First-principles data

Task: estimate the DFT-PBEsol result for TaIn3 in P4/mmm (remark: doubtful: the cell and its end members may not have kept one structure).
Answer: enthalpy of mixing ΔH$_{mix}$ with respect to pure Im$\bar{3}$m tantalum and Im$\bar{3}$m indium 247.6 meV per atom